crystal  system  theory  remark  B-N distance at the transition state (a bond that the reaction forms) [Å]  C-H distance at the transition state (a bond that the reaction forms) [Å]  B-C distance at the transition state (a bond that the reaction breaks) [Å]  N-H distance at the transition state (a bond that the reaction breaks) [Å]  lower bound on the transition state's imaginary frequency [cm-1]
otherwise hydrogen-covered AlN(0001) surface  reaction B(C2H5)3(g) + NH2* → NH(B(C2H5)2)* + C2H6(g) (exchange with a surface group; the two bonds swap partners) at a surface Al atom, H on three top atoms in four, a neighbouring Al bears H, 1.00 nm² cell  r2SCAN+rVV10  the surface rearranged as it relaxed  1.60  1.38  1.86  1.35  1353